Computed values

When gamma-Ni₃Mo (+1.6% (001) biaxial strain) is calculated with EAM (force field), the energy relative to the unstrained cell is 3.390 meV/atom and the mean in-plane stress, positive in tension is 2.788 GPa.

When GaRbTe₂ (space group #40) is calculated with WC, the calculated band gap is 1.3 eV.

When Ag₈Ge (space group #139) is calculated with GGA-PBEsol, the volume is 17 Å³/atom.

When RbSiO (space group I4/mmm) is calculated with r²SCAN, the formation energy is -1.0 eV/atom.

When Ni₂Pt₇ (space group #162) (FM spin arrangement) is calculated with GGA-PBEsol, the lattice constant a is 4.715 Å, the lattice constant c is 6.624 Å, the density is 19.31 g/cm³ and the mean distance to the nearest neighbour is 2.654 Å.

We ran GGA-PBEsol on A15 AuNb₃ (+3% (111) biaxial strain) and found that its density of states within about 0.2 eV of the Fermi level is 1.359 states/eV per atom, its energy relative to the unstrained cell is 18.05 meV/atom and its mean in-plane stress, positive in tension is 6.021 GPa.

We ran HSE12s on Fe₂SrBa₃Se₉ (space group #156) (1.5 GPa) (remark: not the ground state) and found that its net magnetic moment is 0.0 μB/atom.

When Ag₃Ti₃Hf₃Hg₂Mg (space group #35) (+1% [010] uniaxial strain) is calculated with HSE, the calculated band gap is 0.0 eV.

When Si2N2O (space group Cmc21) (+3.6% shear strain between [100] and [001]) is calculated with HSE, the calculated band gap is 6.6 eV.

When AlInTe3 (space group R3m) is calculated with TASK, the mean electron effective mass is 0.40 m_e.

We ran PET-OMat-S (machine-learned potential) on Co₄MoNb₅ (space group #123) (-1% (001) biaxial strain) (remark: doubtful: it relaxed to a cell whose proportions differ from the given one's by over 8%) and found that its volume is 15 Å³/atom.

We ran MN15-L on Al₆PtCoNb₄ (space group #164) (-2.4% (0001) biaxial strain) and found that its density of states within about 0.4 eV of the Fermi level is 0.561 states/eV per atom.

We ran DFT-LDA on Ta₄BaC₆ (space group #123) (-1% [110] uniaxial strain) and found that its density of states within about 0.4 eV of the Fermi level is 0.533 states/eV per atom.

We ran vdW-DF3-opt1 on SrCaP4 (space group C2) and found that its formation energy is -0.7 eV/atom.

Measurements on unstrained Si3N4 (c (cubic), Fd-3m) find a band gap of 4.8 eV. We ran HSE on γ-Si₃N₄ (space group #227) (+1.5% (111) biaxial strain) and found that its calculated smallest direct gap is 4.428 eV, its median energy of the optical transitions is 11.90 eV, its energy relative to the unstrained cell is 9.576 meV/atom and its mean in-plane stress, positive in tension is 12.46 GPa.

We ran HSE on MnGeTe3 (space group R-3) (spins alternating (10-10) planes) and found that its largest spin moment on one atom is 4.082 μB.